- CdSn5Te2S4 (#12): WC (remark: doubtful: it includes the strain energy of another functional's geometry) energy of mixing from CdSn5Te6 and CdSn5S6 in the C2/m structure 36.45 meV/atom
- CdSn5TeS5 (#8): r2SCAN (remark: doubtful: the cell and its end members may not have kept one structure) energy of mixing from CdSn5Te6 and CdSn5S6 in the C2/m structure 1.485 meV/atom